Computed values

1. ordered Hf0.3Ti0.7O2 [P2/c, No. 13]: HSE06 static dielectric constant 60.5
2. GaAl(H2S)BrCl5·H2O [P21]: the Bethe-Salpeter equation (on r2SCAN's bands) binding energy of the lowest singlet exciton by the Bethe-Salpeter equation 1.776 eV, height of the lowest singlet exciton above the lowest triplet 343.9 meV, separation of the lowest singlet from the first that isn't dark 0.000 meV
3. Ti2NbO [P2_1, No. 4], spin-orbit: if heavy: anisotropic Eliashberg theory in r2SCAN superconducting temperature by anisotropic Eliashberg theory in r2SCAN, with any correction for spin-orbit coupling 0.7 K
4. RuOCl4 [I4]: BSE on r2SCAN linear dichroism of the O K edge 8.86 Mb, depth of the O K edge's first peak under the conduction band by the Bethe-Salpeter equation 2.7 eV
5. CrB4O6N [F-43m, No. 216]: r2SCAN+U shear modulus 185 GPa, Young's modulus 452 GPa
6. Ti3Nb3Ga2 [R32, No. 155]: PBEsol formation energy -0.28 eV per atom
7. SrPd3O6 [Cmmm, No. 65], temperature: 300: Boltzmann equation in PET-MAD, on a structure that the potential relaxed and DFT didn't mean lattice thermal conductivity at 300 K by the Boltzmann equation in a learned potential 27.82 W/(m K), lattice thermal conductivity in its best direction at 300 K by the Boltzmann equation in a learned potential 30.67 W/(m K), lattice thermal conductivity in its worst direction at 300 K by the Boltzmann equation in a learned potential 24.93 W/(m K), ratio of the best direction's lattice thermal conductivity to the worst's at 300 K by the Boltzmann equation in a learned potential 1.23, mean lattice thermal conductivity with one isotope of each element at 300 K by the Boltzmann equation in a learned potential 28.63 W/(m K), mean width of the phonons, as a share of their frequency, at 300 K by the Boltzmann equation in a learned potential 0.76 %
8. ordered Hg0.5Cd0.5AsP [C222, No. 21]: Meep, on r2SCAN+rVV10 with the gap of HSE06 wire-grid extinction ratio at 365 nm 49.9 dB, wire-grid transmittance at 365 nm 60 %
9. SnSiTe2 [Cm]: HSE06, on the structure from r2SCAN+rVV10, of the electrons alone, at long wavelengths birefringence in HSE06 0.691, refractive index in HSE06 6.539
10. Sc3BiSb2 [Cmcm]: r²SCAN density 6.13 g/cm³, energy above competing phases 6 meV/atom, cohesive energy 4.27 eV/atom, states at Fermi level 0.19 per eV per atom
11. ordered LuBr2.5Cl0.5 [Pnc2, No. 30]: r²SCAN shear modulus 9.3 GPa, Young's modulus 22.8 GPa
12. BaOs2Si2 [Fddd, No. 70], gap: HSE06: r2SCAN, with independent particles thickness for an optical density of 3 at 193 nm 55 nm, film's refractive index n at 193 nm 2.19, film's extinction coefficient k at 193 nm 1.91
13. Ni3Be5 [Im-3m, No. 229]: phonons alone in r2SCAN, at 300 K mean free path of electrons at 300 K in r2SCAN 9.1 nm
14. LuHO [Pnma, No. 62]: r²SCAN volume 11.6 Å³ per atom
15. RbAuZn2 [R3m], (01-15) surface: r²SCAN surface energy 0.55 J/m²
16. Ag4WO5 [I-4, No. 82], temperature: 600, bands: hse06, carriers: holes, doping: 19: AMSET without the carriers' screening of phonons (r2SCAN's bands fitted to HSE06's, with spin-orbit coupling) mobility of holes at 600 K by AMSET 3 cm²/(V s), mobility of holes at 600 K by AMSET along the second-best axis 0.0 cm²/(V s), share of polar phonons in the pure crystal's scattering of holes at 600 K 86 %, rate at which polar phonons scatter holes in the pure crystal at 600 K 420.6 per ps, mobility with 10¹⁹ holes per cm³ at 600 K by AMSET 3 cm²/(V s), conductivity with 10¹⁹ holes per cm³ at 600 K by AMSET 5 S/cm
17. TiSb2S5 [C2/m]: r2SCAN+D4 formation energy -0.69 eV per atom
18. CuGaSi2As4 [I-4, No. 82], (1 1 0) surface plane: r²SCAN (remark: may be polar) surface energy 0.81 J/m²
19. LiGa6Si [Cmce, No. 64]: r2SCAN+rVV10 net magnetic moment 0.00 μB per atom
20. V7Fe17Ga8 [I4mm, No. 107]: r²SCAN volume 12.2 Å³ per atom
21. LiSbO3 [R3c, No. 161]: HSE06 calculated band gap 3.78 eV
22. WMo2Tc [Fm-3m, No. 225], (3 1 1) surface plane: r²SCAN work function 4.06 eV
23. CuTa3O8 [P2_1/c, No. 14]: r2SCANh calculated band gap 1.91 eV
24. CdInSbTe [R3m]: HSE06 calculated least direct gap 0.82 eV